First-principles data

3-atom ruthenium cluster adsorbed on the α-cristobalite SiO2(101) surface bearing 2.4 trimethylsiloxy and 2.4 OH groups per nm², most stable flat-lying geometry by r2SCAN+rVV10 (remark: may include a change of the surface itself; an atom lies within the surface; the flat form isn't level) => shortest Ru-Ru internuclear distance in the cluster 2.22 angstrom, shortest adsorbate–H(surface) distance 1.97 angstrom, total Bader charge of the cluster 0.20 e, ms of the cluster (Hirshfeld, net) 5.7 μB, cluster–support adhesion energy, E_adh (gas-phase cluster fixed in the adsorbed geometry as reference, positive for binding) 1.89 eV